Compound & Case & Theory & Remark & Cu 2p3/2 core-electron binding energy (CEBE) from E$_{F}$ on a scale anchored to one measured line [eV] & Cu 2p3/2 chemical shift referenced to the substrate's own Cu 2p3/2 line [eV] \\
\hline
pristine copper (111) substrate & surface Cu atom (bonded to 9 Cu, and to C of the adsorbate; 0.1 Å above the adsorbate-free surface's top heavy atom; one of 3 alike) beside reacted Fe(CO)5 (split into C4FeO4 (on Cu) and CO (on Cu)), adsorption density 1.14 nm⁻² & RPBE ΔSCF on r2SCAN+rVV10 geometries & its lab check passed, but had no case like this; other products may be lower & 933.01 & 0.20 \\